First-principles data

## HfZrTi2N4 [P4/mmm]
rVV10 results
remark: doubtful: it includes the strain energy of another functional's geometry
E_f: -1.72 eV/atom

## Cu4I3Cl [P-43m]
PBE results
E_f: -0.27 eV/atom

## CaPt5 [P6/mmm]
PBEsol results
E_f: -0.50 eV/atom

## GeCoSi [F-43m]
PET-OMat-S (machine-learned potential) results
E_f: -0.26 eV/atom

## AgTaW2 [Cmm2]
PBEsol+SOC results
remark: doubtful: it includes the strain energy of another functional's geometry
E_f: 0.20 eV/atom

## AlBNP [R3m]
PBEsol results
E_f: -0.82 eV/atom

## Ba3SrF8 [Pm-3m]
PBEsol results
E_f: -3.93 eV/atom

## Sc2AlC2 [I4/mmm]
AM05 results
E_f: -0.40 eV/atom

## CdCSe3 [R-3c]
SevenNet-0+D3(BJ) (machine-learned potential) results
E_f: 0.19 eV/atom

## BAl2P2As [I-4m2]
PBE+D3 results
E_f: -0.29 eV/atom

## B2 LuHg
PBE results
E_f: -0.44 eV/atom

## Li2F [P-3m1]
r2SCAN results
E_f: -1.99 eV/atom

## AuAgIn [F-43m]
PBE results
E_f: -0.02 eV/atom

## TiSnC2 [P-4m2]
r2SCAN results
remark: doubtful: it includes the strain energy of another functional's geometry
E_f: 0.23 eV/atom

## HfTiC2 [P4/mmm]
PET-OMat-S (machine-learned potential) results
E_f: -0.87 eV/atom

## LuNi2Ga2 [I4/mmm]
SCAN results
remark: doubtful: it includes the strain energy of another functional's geometry
E_f: -0.58 eV/atom